Simulation summary

compound  space group  system  theory  shear modulus (Hill average) [GPa]  Young's modulus (Hill average) [GPa]  highest zone-centre vibration of the computed cell [cm⁻¹]  energy relative to the P-3m1 order [meV/atom]
ordered W₀.₂₅Mo₀.₇₅N  P3m1  P3m1 order with 12% unlike pairs  MACE-MPA-0 (machine-learned potential)  213.8  551.0  623.4  0.842